Computed values

| Formula | Symmetry | System | Functional | Remark | Result |
|---|---|---|---|---|---|
| wolfram (W) | Im-3m | randomly distributed N interstitials, 3.0 per 100 lattice sites | r²SCAN on PBEsol geometries | - | approximate percentage of the projected density of states at E<sub>F</sub> on W atoms 99 %; approximate percentage of the projected density of states at E<sub>F</sub> on N atoms 1 % |
| butanal adsorbed on amorphous SiO2 with 2.1 OSiMe3 and 2.1 OH per nm² | - | coverage 0.69 per nm², intact | r²SCAN+rVV10 | not checked against measurements; one small patch, and a learned potential made the glass; the surface is metastable, as it has a lower form; at best metastable, as a reacted form is lower in r2SCAN+rVV10 | adsorption energy E<sub>ads</sub> (negative = exothermic) -0.72 eV |
| amorphous oxide with a metal composition of In:Ga:Zn = 3:1:2 | - | O atom (bonded to 1 In and 2 Ga; 2.91 Å from the defect) at an O vacancy (charge +2; the missing O was bonded to 1 In, 1 Ga and 2 Zn; nearest metals Zn at 2.3 Å, In at 2.7 Å, Zn at 2.7 Å, Ga at 2.9 Å and Ga at 3.3 Å) | HSE06 on r²SCAN geometries | such values missed their lab check; a learned potential made the glass | oxygen-17 quadrupolar coupling C_Q 5.11 MHz |
| N$_2$H$_4$* → NH$_2$NH* + H* on Mo(110) precovered with 6.2 Br/nm² | - | 1.12 nm² surface supercell | optB88-vdW//rev-vdW-DF2 | the same calculation in rev-vdW-DF2 missed its lab check on clean surfaces' barriers; any barrier to entering the layer is left out | transition-state energy relative to the gas-phase reactant -0.74 eV |
| amorphous gallium zinc oxide with an atomic Ga:Zn ratio of 1:1 | - | O atom (bonded to 2 Ga and 1 Zn; 3.81 Å from the defect) at interstitial H (charge -1; as H on metal; nearest metals Zn at 1.6 Å, Zn at 1.9 Å, Ga at 2.2 Å, Ga at 3.0 Å and Ga at 3.1 Å) | HSE06 on r²SCAN geometries | such values missed their lab check; a learned potential made the glass; usually not the lowest form at this charge | oxygen-17 quadrupolar coupling C_Q 4.94 MHz |
| amorphous HfO<sub>2</sub> with 6.7×10¹⁴ OH/cm² | - | H2O adsorbed on a full inhibitor layer of hexamethyldisilazane (bound by SiMe3(NHSiMe3) + H* → SiC3H9* + SiC3H11N; 2.5 per nm²), 1.19 nm² cell | r²SCAN+rVV10 | one patch of a glass that a learned potential made | μ<sub>cell</sub>(after adsorption) − μ<sub>cell</sub>(before adsorption), positive for the positive end outward -0.02 e Å; vibrational zero-point term in the adsorption energy 0.11 eV; harmonic ΔS of adsorption at 250 °C and 1 bar -153 J/(mol K) |
| polar orthorhombic (Pca21) HfO<sub>2</sub> with Ce on 6.25% of the cation sites | - | (001) film at 0% biaxial strain, one quasi-random Hf30Ce2O64 cell, single domain, axis 1 the long one and 3 along the polarization as counted from fluorite | DFT (PBEsol) | not checked against measurements | e33 piezoelectric coefficient -1.41 C/m²; e31 piezoelectric coefficient -1.50 C/m²; e32 piezoelectric coefficient -1.41 C/m²; e15 piezoelectric coefficient -0.19 C/m²; e24 piezoelectric coefficient 0.68 C/m² |
| gas-phase dissociative ionization e⁻ + ZnCl(OiPr) → Zn(OiPr) + Cl⁺ + 2 e⁻ | - | - | B2GP-PLYP-D3(BJ)//ωB97X-D3(BJ) | not checked against measurements | 0 K thermochemical threshold energy 17.30 eV |
| the gas-phase dissociative electron attachment e⁻ + GeCl2(OiPr) → GeCl(OiPr)⁻ + Cl | - | - | r²SCAN-D4//ωB97X-D3(BJ) | not checked against measurements | 0 K thermochemical threshold energy 1.17 eV |
| Sr-deficient perovskite SrTiO<sub>3</sub> with 1 Sr-site vacancy and 1 Sr-site Ti per 8 f.u. | - | lowest arrangement found, stress-free, space group P1, pseudocubic axes a ≤ b ≤ c | r²SCAN+rVV10 | not checked against measurements; functionals give different space groups; the cell is polar, so this may be a frozen ferroelectric's response; omits the quantum motion that keeps real SrTiO3 non-polar; includes local shifts around the defects | ionic polarisation using formal charges 46.4 μC/cm² |
| coherent, periodic multilayer of rock-salt-type MgO and BeO with layers parallel to (110) | - | 3 and 1 cation planes in turn, stress-free, space group Pm, pseudocubic axes a ≤ b | DFT (LDA) | not checked against measurements | mean Mg polar displacement along the a axis 0.029 angstrom; average b-axis polar displacement of magnesium atoms 0.029 angstrom; mean Mg polar displacement along the c axis 0.113 angstrom; ionic polarisation using formal charges 53.3 μC/cm² |
| clean (100) surface of TiN | - | surface Ti atom (bonded to 5 N, and to O of the adsorbate; 0.1 Å above the adsorbate-free surface's top heavy atom; one of 2 alike) beside intact adsorbed O3, coverage 0.86 per nm² | r²SCAN ΔSCF on r²SCAN+rVV10 geometries | its lab check passed, but had no case like this; its calibration, in a metal, may not carry over; at best metastable, as a reacted form is lower | E<sub>B</sub>(Ti 2p3/2) (E<sub>F</sub> = 0, calibrated to one experimental line) 455.24 eV |
| w-GaN:In with In at 25% of cation sites | - | stress-free, one quasi-random Ga36In12N48 cell | DFT (LDA) | not checked against measurements | v<sub>L</sub> along c at constant D 7.38 km s⁻¹ |
| oxygen vacancy near the a-Al<sub>2</sub>O<sub>3</sub>/a-InGaZn<sub>4</sub>O<sub>7</sub> interface | - | 6.4 Å into the amorphous InGaZn4O7 from interface 1, total charge 0, reaction: the O vacancy + H2 → 2 H on its cations | HISS | one path at one site in one model; not checked against measurements | forward barrier height 1.11 eV; reverse reaction barrier 1.39 eV; energy of the final state relative to the initial state -0.28 eV |
| gaseous PbMe2⁻ | - | doublet, anion of: dimethyllead | ωB97X-D3(BJ) | - | zero-point vibrational energy (ZPVE) 1.864 eV |
| amorphous oxide with a metal composition of In:Ga:Zn = 10:1:1 | - | In atom (bonded to 5 O; 2.26 Å from the defect) at an O vacancy holding one H (charge -1; as H on metal; the missing O was bonded to 4 In; nearest metals In at 2.2 Å, In at 2.2 Å, In at 2.2 Å, In at 2.3 Å and In at 3.6 Å) | LAK on r²SCAN geometries | such values missed their lab check, which had only other elements; a learned potential made the glass; it may ionize in a larger cell; metals trap two of the electrons, and in HSE06 such forms are almost never as stable as charge +1 | quadrupole coupling constant C_Q of ¹¹⁵In -221 MHz |
| monoclinic (P21/c) HfO<sub>2</sub> with La on 3.12% and Al on 3.12% of cation sites and compensating vacancies on 1.56% of O sites | - | stress-free, one quasi-random Hf30LaAlO63 cell | DFT (LDA) | not checked against measurements | pseudocubic short-axis length 5.053 angstrom; b<sub>pc</sub> (a<sub>pc</sub> ≤ b<sub>pc</sub> ≤ c<sub>pc</sub>) 5.132 angstrom; maximum pseudocubic lattice parameter 5.227 angstrom |
| gas-phase reaction HfCl4 + HOSiH2OSiH2OH → Hf(OSiH2OSiH2OH)Cl3 + HCl | - | path: direct proton transfer from the second OH; second reactant: a molecular model of a pair of neighbouring silanols; surface modeled: silica | transition-state theory with Eckart tunneling on r²SCAN-D4//ωB97X-D3(BJ) | not checked against measurements; overstated, as the saddle lies below the reactants | common logarithm of the high-pressure limiting rate coefficient in cm³ molecule⁻¹ s⁻¹ at 100 °C -9.6; common logarithm of the high-pressure limiting rate coefficient in cm³ molecule⁻¹ s⁻¹ at 200 °C -9.8; common logarithm of the high-pressure limiting rate coefficient in cm³ molecule⁻¹ s⁻¹ at 300 °C -10.6; common logarithm of the high-pressure limiting rate coefficient in cm³ molecule⁻¹ s⁻¹ at 400 °C -11.3 |
| interstitial O<sub>2</sub> in an amorphous In–Ga–Zn oxide with atomic ratio In:Ga:Zn = 4:2:3 | - | at a site beside a void where it rests at charge 0 as a triplet O2 molecule, with O bonded to Zn at 2.35 Å, and O bonded to Zn at 2.41 Å | HISS | a learned potential made the glass; not checked against measurements, and a related check on crystals missed; one site in one model | effective correlation energy U_eff 0.80 eV |
| amorphous MoO<sub>3</sub> surface bearing 4.1 OH groups per square nanometer, a model of the native oxide on Mo metal | - | reaction Ru(tmm)(CO)3 → Ru(tmm)(CO)2* + CO (Ru(tmm)(CO)3 = tricarbonyl(trimethylenemethane)ruthenium) at a full inhibitor layer of 3-hexyne (bound by hexyne + H* → C6H11*; 2.7 per nm²), less one molecule per cell,, 1.46 nm² cell, gas at 10 Pa | transition-state theory on HSE06-D3(BJ)//r²SCAN+rVV10 | not checked against measurements; an unconfirmed saddle; one patch of a glass that a learned potential made; with estimated vibrations | common logarithm of the net per-site reaction rate in s⁻¹ at 150 °C, competition from other reactions ignored -15.5; common logarithm of the net per-site reaction rate in s⁻¹ at 250 °C, competition from other reactions ignored -12.6; common logarithm of the net per-site reaction rate in s⁻¹ at 350 °C, competition from other reactions ignored -10.6 |
| gas-phase reaction BiH2(vinyl) → BiH + C2H4 | - | - | transition-state theory on r²SCAN-D4//PBE0-D3(BJ) | not checked against measurements; the products need a change of spin | common logarithm of the unimolecular rate coefficient in the high-pressure limit (s⁻¹), 200 °C 1.6; common logarithm of the unimolecular rate coefficient in the high-pressure limit (s⁻¹), 300 °C 3.7; common logarithm of the unimolecular rate coefficient in the high-pressure limit (s⁻¹), 400 °C 5.1 |
| Pd + Ag system (two neutral atoms in free space) | - | lowest electronic state found, spin-unrestricted | scalar-relativistic MP2 | unlike r2SCAN's | difference between the numbers of majority- and minority-spin electrons at 1.2 Å 3 |
| Si–Ge bond oxidation in SiH(GeH<sub>3</sub>)(SiH<sub>3</sub>)-GeH<sub>3</sub> (SiGe cluster model) by aqueous H<sub>2</sub>O<sub>2</sub> | - | 3 further explicit waters, etchant at 1 mol/L, multistep oxidation | ωB97M-V/SMD//B3LYP-D4 | this method missed its lab check | electronic energy of the pre-reaction complex with respect to the separated reactants -23.5 kJ mol⁻¹; electronic energy of the first transition state (Si–O bond formation with 2 hydrogen transfers) with respect to the isolated reactants 57.6 kJ mol⁻¹; relative electronic energy of the adduct intermediate (separated reactants set to zero) 54.8 kJ mol⁻¹; electronic energy of the second transition state relative to the separated reactants (Ge-O forms, Si-Ge breaks, O-O breaks and 2 H transfers) 84.7 kJ/mol; ΔE<sub>elec</sub> of the product complex vs. separated reactants -442.2 kJ mol⁻¹ |
| interface model of orthorhombic Hf<sub>0.5</sub>Zr<sub>0.5</sub>O<sub>2</sub>(100) on a-SiO<sub>2</sub> | - | O atom (bonded to 2 Hf at 1.99 to 2.54 Å and 1 Zr at 2.04 Å; 2.7 Å from the defect's centre; 3.1 Å into the orthorhombic Hf0.5Zr0.5O2 from the interface) at an O vacancy (charge -2; 5.7 Å into the orthorhombic Hf0.5Zr0.5O2 from the interface) in a stack | r²SCAN ΔSCF on HSE06 geometries | atoms' shifts narrowly missed their lab check; one small model of the interface; the alloy is an ordered stand-in | core-level O 1s binding-energy shift (relative to the mean line inside the orthorhombic Hf0.5Zr0.5O2 without the defect) -0.91 eV |
| isolated Cr atom on substrate-free 1T-PtS<sub>2</sub> single layer with a cross-layer S vacancy pair on nearest-neighbour top and bottom sites | - | - | rev-vdW-DF2 on r²SCAN+rVV10 geometries | the same calculation in r2SCAN+rVV10 missed its lab check; the empty opening is metastable; a lower state that displaces an atom of the sheet isn't counted | binding energy at the most stable site, relative to the free atom (positive = bound) 3.87 eV; ΔE at the most stable site, relative to an adatom on the defect-free sheet -1.99 eV |
| amorphous Si3N4 | - | reaction Si-N + HCl → Si-Cl + H-N of one molecule with one Si-N bond, at one 1.65 Å bond picked for a low transition state, with the attacked Si bonded to 4 N, and the leaving N to 3 Si at angles of 118° and 132° to the bond | r²SCAN on r²SCAN+rVV10 geometries | the same calculation in r2SCAN+rVV10 missed its lab check on reaction energies; a learned potential made the glass; the molecule falls apart with no barrier; the attacked bond doesn't fully break | net reaction energy E<sub>rxn</sub> (reference: molecule in vacuum and empty glass matrix, negative values favorable) 0.33 eV |
| gaseous CoCp(CO)(NH3) | - | - | ωB97M(2)//PBE0-D3(BJ) | a ground state's spin is unsure | ΔE<sub>S</sub>–T (E<sub>singlet</sub> − E<sub>triplet</sub>) -115.8 kJ mol⁻¹ |
| V<sub>2</sub>B<sub>3</sub> | Cmcm | - | r²SCAN + Boltzmann transport | this method missed its lab check | electron-phonon resistivity at 673 K along [100] 37.2 μΩ-cm; ρ<sub>ph</sub> along the b axis at 673 K 46.5 μΩ-cm; electrical resistivity due to phonon scattering at 673 K, current along c 30.4 μΩ-cm; orientationally averaged phonon-limited resistivity at 673 K 36.9 μΩ-cm |
| amorphous gallium zinc oxide with an atomic Ga:Zn ratio of 5:1 | - | Ga atom (bonded to 5 O; 3.90 Å from the defect) at an O vacancy (charge 0; the missing O was bonded to 2 Ga and 2 Zn; nearest metals Ga at 1.5 Å, Ga at 1.7 Å, Zn at 2.5 Å, Zn at 2.6 Å and Ga at 3.3 Å) | LAK on r²SCAN geometries | such values missed their lab check; a learned potential made the glass; the sign means little, as η is near 1 | quadrupole interaction constant C_Q of the ⁷¹Ga nucleus -10.3 MHz |
| wurtzite gallium mononitride | P6<sub>3</sub>mc | Be-on-Ga substitution, charge -1, no free-carrier scattering, averaged over directions | HSE06 (partly with r²SCAN force constants) + T-matrix and Boltzmann transport | the same calculation in r2SCAN missed its lab check on dopants that give free carriers; the defect's scattering is probably a little low | threshold defect concentration (10% decrease in lattice thermal conductivity κ<sub>lat</sub>, 300 K) 1.7e+19 cm⁻³; threshold defect concentration (50% decrease in lattice thermal conductivity κ<sub>lat</sub>, 300 K) 2.9e+20 cm⁻³ |
| hydroxylated wurtzite ZnO(0001) (5.6 bridging OH/nm²) | - | gain peak (mostly the O-H stretch of OH bonded to three Zn) in the infrared difference spectrum (after less before, reacting groups only, field normal to the surface, 20 cm-1 line width) of the step O-H* + MoO2Cl2 → O-MoO2Cl* + HCl, 1.1 nm² cell | r²SCAN+rVV10 | not checked against measurements; the slab has an unscreened polarization field; the product may have lower forms | IR intensity increase ΔI per cell, as one line of the same peak height 9.1 km/mol |
| one Ca atom on free-standing graphene with a divacancy whose 4 rim atoms each carry one H | - | - | HSE06+rVV10 on r²SCAN+rVV10 geometries | the same calculation in r2SCAN+rVV10 missed its lab check | binding energy at the most stable site, relative to the free atom (positive = bound) 1.33 eV; E<sub>TS</sub> − E<sub>free</sub> atom for penetration through the sheet 1.04 eV; ΔE at the most stable site, relative to an adatom on the defect-free sheet -0.43 eV; energy of the penetration transition state referenced to the adatom on the pristine sheet 1.94 eV |